rhombohedral InHf₂P (space group R3̄m) / DFT-r2SCAN / 3p orbital population per P atom (occupied states) 3.6 / band center ε_3p − EF of occupied P states -4.75 eV
tetragonal Sn₄PdIr (space group P4/mmm) / DFT-r2SCAN / 5d orbital population per Ir atom (occupied states) 8.2 / band center ε_5d − EF of occupied Ir states -2.98 eV / 4d orbital population per Pd atom (occupied states) 9.3 / band center ε_4d − EF of occupied Pd states -3.94 eV / 5s orbital population per Sn atom (occupied states) 1.4 / band center ε_5s − EF of occupied Sn states -7.75 eV
monoclinic PuCs₂O₂F₄ (space group C2/m) / r2SCAN+U / 5p orbital population per Cs atom (occupied states) 5.9 / occupied Cs 5p band center relative to the valence band maximum -5.56 eV / 6d orbital population per Pu atom (occupied states) 1.5 / occupied Pu 6d band center relative to the valence band maximum -3.29 eV / 5f orbital population per Pu atom (occupied states) 4.7 / occupied Pu 5f band center relative to the valence band maximum -1.57 eV
orthorhombic GaAuMn (space group Immm) / DFT-r2SCAN / 4p orbital population per Ga atom (occupied states) 2.7 / band center ε_4p − EF of occupied Ga states -4.07 eV
hexagonal Fe₁₂Nd₂P₇ (space group P6̄) / DFT-r2SCAN / 5d orbital population per Nd atom (occupied states) 2.7 / band center ε_5d − EF of occupied Nd states -3.40 eV / 3d orbital population per Fe atom (occupied states) 6.8 / band center ε_3d − EF of occupied Fe states -2.81 eV / 3p orbital population per P atom (occupied states) 3.9 / band center ε_3p − EF of occupied P states -5.14 eV
monoclinic Bi₂SeSI₂ (space group Pm) / r2SCAN+rVV10 / 6s orbital population per Bi atom (occupied states) 2.0 / occupied Bi 6s band center relative to the valence band maximum -9.97 eV / 6p orbital population per Bi atom (occupied states) 2.3 / 4p orbital population per Se atom (occupied states) 4.5 / occupied Se 4p band center relative to the valence band maximum -1.79 eV / 3p orbital population per S atom (occupied states) 4.6
monoclinic Al₁₄Cu₃S₂₄ (space group Cm) / DFT-r2SCAN / 3d orbital population per Cu atom (occupied states) 9.6 / band center ε_3d − EF of occupied Cu states -1.88 eV / 3p orbital population per Al atom (occupied states) 1.7 / 3p orbital population per S atom (occupied states) 4.7 / band center ε_3p − EF of occupied S states -3.17 eV
triclinic C₂₈H₂₈N₄O₂S₂ (space group P1̄) / r2SCAN+rVV10 / 2p orbital population per N atom (occupied states) 3.6 / occupied N 2p band center relative to the valence band maximum -4.97 eV / 3p orbital population per S atom (occupied states) 4.4 / occupied S 3p band center relative to the valence band maximum -1.13 eV
monoclinic C₇H₃NO₆U (space group P2₁/c) / r2SCAN+rVV10 / 6d orbital population per U atom (occupied states) 1.7 / occupied U 6d band center relative to the valence band maximum -3.40 eV / 5f orbital population per U atom (occupied states) 2.6 / occupied U 5f band center relative to the valence band maximum -1.56 eV / 2p orbital population per C atom (occupied states) 2.5 / occupied C 2p band center relative to the valence band maximum -4.86 eV
tetragonal indium metal (space group I4₁/acd) / DFT-r2SCAN / 5s orbital population per In atom (occupied states) 1.2 / band center ε_5s − EF of occupied In states -4.91 eV / 5p orbital population per In atom (occupied states) 1.8 / band center ε_5p − EF of occupied In states -3.27 eV
Ba15Sr4Ca (space group P4/mmm) / DFT-r2SCAN / 5p orbital population per Ba atom (occupied states) 6.0 / band center ε_5p − EF of occupied Ba states -14.64 eV
Ni3PtGa2 (space group Cmmm) / DFT-r2SCAN / 4p orbital population per Ga atom (occupied states) 2.4 / band center ε_4p − EF of occupied Ga states -4.62 eV